DFT results

SevenNet-0 (machine-learned potential) gives La₄Au₃Ag (Pmm2) a cell volume per atom of 28 Å3/atom.

r²SCAN gives CoPd₃Pt₃ (R3m) (spin-restricted) a cell volume per atom of 14 Å3/atom.

PET-OMAD-S (machine-learned potential) predicts that Cd₂Pb₂SbPAs₂ (P1) has a cell volume per atom of 30 Å3/atom.

PET-OMAD-S (machine-learned potential) gives CsLiTeBr₄Cl₂ (C2) (at a pressure of 4 GPa) (remark: doubtful: it relaxed to a cell whose proportions differ from the given one's by over 8%) a cell volume per atom of 29 Å3/atom.

r²SCAN gives Ti₂Nb₃Co₅ (P4/mmm) a cell volume per atom of 13 Å3/atom.

GGA-PBEsol gives SrCa₃Pt₂Pd (R-3m) (R-3m atomic arrangement with 25% mixed pairs) a cell volume per atom of 24 Å3/atom.

r²SCAN predicts that ZnBe₄SeTe₄ (Imm2) has a cell volume per atom of 23 Å3/atom.

r²SCAN predicts that Bi₂SbS₄ (Imma) has a cell volume per atom of 27 Å3/atom.

r²SCAN predicts that YZrSbO₆ (P-31c) has a cell volume per atom of 13 Å3/atom.

HSE predicts that CrMoRu₆ (P-6m2) has a cell volume per atom of 13 Å3/atom.

r²SCAN gives Ag2AlGaSe4 (I-4) (+0.8% biaxial strain in the (001) plane) a cell volume per atom of 25 Å3/atom.

MACE-MPA-0 (machine-learned potential) gives Ca6HfS8 (Fm-3m) a cell volume per atom of 24 Å3/atom.